Calculated properties

We ran PBEsol on Pb substituting for Al (site 1 of 2) in montebrasite (LiHAlPO₅) (sublattice concentration 1/4) and found that its substitution energy is 7.33 eV.
When a Mn dopant on a Rh site in CsCl-type InRh [Pm-3m] (on 1 of 16 sublattice sites) is calculated with LDA, the substitution energy is 1.68 eV.
When Ba substituting for Cs in Cs2VCl4Br2 [I4/mmm] (1 in 8) is calculated with vdW-DF (remark: doubtful: it includes the strain energy of another functional's geometry), the substitution energy is -2.81 eV.
We ran r2SCAN on a Sn dopant on a Nb site (6-fold site) in hexagonal perovskite Nb<sub>4</sub>Ba<sub>5</sub>O<sub>15</sub> (on 1 of 4 sublattice sites) and found that its substitution energy is 6.45 eV.
We ran SevenNet-l3i5+D3(BJ) (machine-learned potential) on a Zr dopant on a Ga site (site 1 of 2) in gamma-gallium monoselenide (on 1 of 14 sublattice sites) and found that its substitution energy is -0.09 eV.
We ran PBEsol on an Al dopant on a Mg site in In<sub>2</sub>Zr<sub>9</sub>Mg [P4/mmm] (on 1 of 4 sublattice sites) and found that its substitution energy is -1.44 eV.
We ran r2SCAN on an As dopant on a Se site (5-fold site) in manganese monoselenide (MnSe) [Amm2] (on 1 of 12 sublattice sites) and found that its substitution energy is 1.73 eV.
When V substituting for Ga in zinc-blende GaP [F-43m] (1 in 27) is calculated with r2SCAN, the substitution energy is 0.63 eV.